With DFT (r2SCAN), we obtain for the (100) surface of BiScO4 in Cmmm (ending in O over BiScO2, from the bulk band edges) an electron affinity of 6.9 eV.

With DFT (r2SCAN), we obtain for the (110) surface plane of Ta-Mn-Ru-Rh compound TaMnRuRh in F4̄3m, No. 216 (outermost layer TaMnRuRh, subsurface TaMnRuRh) a shift of the outer Ta atoms toward the vacuum, relative to the slab midplane of -0.12 Å, a shift of the outer Mn atoms toward the vacuum, relative to the slab midplane of 0.21 Å, a shift of the outer Ru atoms toward the vacuum, relative to the slab midplane of -0.12 Å and a shift of the outer Rh atoms toward the vacuum, relative to the slab midplane of -0.12 Å.